Calculated properties

Au3Ni4 (C2/m) (spins ferromagnetic) was studied in r²SCAN, where its DOS near E<sub>F</sub> (about ±0.4 eV) equals 0.989 states/eV per atom, its degree of spin polarisation around E<sub>F</sub> equals -66.62 % and its largest single-site spin moment (m<sub>max</sub>) equals 0.669 Bohr magnetons.

La4SbS7 (P-4m2) was studied in HISS, where its DOS near E<sub>F</sub> (about ±0.4 eV) equals 0.174 states/eV per atom.